DFT results

crystal & symmetry & case & theory & remark & result \\
\hline
ordered Ba0.5Ca0.5TiO3 & I-42m, No. 121 & - & rigid-ion Morse (force field) & doubtful & lowest optical phonon at the zone centre (negative if imaginary) 45.10 cm⁻¹ \\
AgCuAl & P3m1, No. 156 & 9 GPa & PET-OMat-S (machine-learned potential) & without LO-TO splitting & highest zone-center phonon frequency 313 cm⁻¹ \\